DFT results

Within HSE, a Ga vacancy near the Al2SiO5/GaN(0001) interface (4.1 Å into GaN from interface 2, N-face GaN (000-1) / Al2SiO5, 4-fold N coordination) (remark: one site in one model; the defect moves or rebonds away from this site; includes a wider rearrangement of the stack; not converged with the cell's size; an unsure charge correction; this method missed its lab check; includes rebonding) is found to have a vertical level above valence band of GaN (charge +4 to +3) of 1.36 eV, a relaxation energy after the vertical transition (charge +4 to +3) of 0.86 eV, a vertical level above valence band of GaN (charge +3 to +4) of -0.65 eV, a relaxation energy after the vertical transition (charge +3 to +4) of 1.15 eV and a mass-weighted displacement ΔQ between the charge states (+4/+3) of 12.4 amu^½ Å.